Calculated properties

| compound | method | remark | result |
|---|---|---|---|
| P4/mbm Nb3Si2(111) on P6/mmm LaCu2(0001) | r2SCAN+rVV10 | - | work of interfacial separation 3.49 J m-2; d_min (film–substrate) 2.25 Å; work function difference (Nb3Si2 minus LaCu2) -0.250 eV |
| P63/mmc PdTe(10-10) on F-43m ZnTe(100) | r2SCAN+rVV10 | this method failed a lab check: work of separation | work of interfacial separation 0.819 J m-2 |
| cubic CdTe(110) covered by hexagonal VB2(10-12) | r2SCAN+rVV10 | this method failed a lab check: work of separation | work of interfacial separation 1.50 J m-2 |
| film of tetragonal GeO2(110) on trigonal Tm2O2S(0001), lattice match 2 | r2SCAN+rVV10 with HSE06 band edges | 4f levels left out | valence band offset of GeO2 with respect to Tm2O2S -3.79 eV; conduction band offset of GeO2 with respect to Tm2O2S -4.17 eV |
| cubic ScS(100) on a cubic SrO(100) substrate, lattice match 2 | r2SCAN+rVV10 with HSE06 band edges | this method failed a lab check: a barrier's change between two metals on one substrate | n-type SBH 1.06 eV; p-type SBH 3.71 eV |
| rhombohedral In6WO12(11-20) covered by hexagonal NbN(10-10) | r2SCAN+rVV10 | - | d_min (film–substrate) 1.91 Å; dipole-induced potential shift at the interface 1.66 eV |
| GaAs/Al0.875Ga0.125As0.5625P0.4375 heterojunction, strained to GaAs (001) | HSE06 + spin-orbit coupling | - | conduction band offset of Al0.875Ga0.125As0.5625P0.4375 with respect to GaAs -0.0527 eV; valence band offset of GaAs with respect to Al0.875Ga0.125As0.5625P0.4375 0.650 eV; calculated bandgap of GaAs 1.30 eV; calculated bandgap of Al0.875Ga0.125As0.5625P0.4375 1.90 eV |
| cubic Co3O4(110) covered by cubic MgAl2O4(110) | r2SCAN+rVV10 | - | work of interfacial separation 4.85 J m-2; d_min (film–substrate) 1.90 Å; dipole-induced potential shift at the interface -0.856 eV |